First-principles data

crystal & space group & case & expt. & method & remark & result \\
\hline
SnIn$_{3}$ & Cmmm & -0.75% biaxial strain in the (010) plane & - & r²SCAN & - & mean density of states in a window of roughly ±0.2 eV centred on E$_{F}$ 0.411 states/eV per atom; mean Fermi velocity ⟨v$_{F}$⟩ 10.83 10⁵ m/s; average in-plane stress (tensile positive) -0.633 GPa \\
NiO & Fm-3m & - & ordered moment = 2 μB (for Ni, bulk) & HSE06 & not the ground state & maximum site-projected spin moment 1.732 μB \\
La2YAl3O9 & P-3m1 & +0.8% uniaxial strain along [11-20] & - & r²SCAN & - & unit-cell edge length a 5.313 Å; c lattice constant 6.487 Å; ρ$_{calc}$ 6.165 g/cm^3; avg. NN distance r$_{NN}$ 2.027 Å; shortest O nearest-neighbour distance 1.870 Å; longest O–neighbour distance in the first coordination sphere 1.886 Å \\
SnHfO$_{4}$ & P$\bar{4}$m2 & - & - & SCAN & - & electron effective mass m* 0.31 mₑ \\
BaSrTi2O6 & Fm-3m & - & - & GGA-PBE & - & mean atomic volume 12.7 Å³ per atom \\
MgS & P6$_{3}$mc & - & - & HSE06@PBE & - & computed smallest valence-to-conduction band gap at the same k-point 4.500 eV \\
ordered Mg$_{0.25}$Cd$_{0.125}$Zn$_{0.625}$Se & R3m & -1% biaxial strain in the (0001) plane & - & GGA-PBE & - & electron effective mass m* 0.11 mₑ \\
L10 NbIr & - & - & - & PW91 & - & mean density of states in a window of roughly ±0.4 eV centred on E$_{F}$ 0.846 states/eV per atom \\
TiTaSi$_{4}$ & F222 & on the lattice of ZrTiSi4 & - & GGA-PBE & - & mean density of states in a window of roughly ±0.2 eV centred on E$_{F}$ 0.289 states/eV per atom \\
W2SSe3 & P-6m2 & P-6m2 order with 20% unlike pairs & - & vdW-DF-C09 & doubtful: it includes the strain energy of another functional's geometry & total energy with respect to the P3m1-ordered phase 0.692 meV/atom \\
CaTi3O6 & P4/mmm & on the lattice of BaTi3O6 & - & GGA-PBEsol & - & total magnetic moment per atom 0.19 μ_B/atom \\
La2PbTiO6 & R-3 & - & - & GGA-PBE & - & formation energy per atom -2.76 eV per atom \\
ScIn$_{2}$Cu$_{3}$O$_{6}$ & P$\bar{3}$m1 & - & - & HSEsol & - & computed smallest valence-to-conduction band gap at the same k-point 2.734 eV \\
Sr9Mg2Gd2Si10 & C2/m & - & - & PBE+U & - & mean atomic volume 26.9 Å³ per atom \\
ZnPbI$_{4}$ & P3m1 & -1.2% biaxial strain in the (0001) plane & - & PBE+D3(BJ) & - & ε$_{zz}$ (z normal to the (0001) plane) 0.832 % \\
ordered Sc$_{0.5}$In$_{0.5}$N & P$\bar{3}$m1 & - & - & LDA & - & m$_{h}$* (harmonic average over directions) 0.406 mₑ \\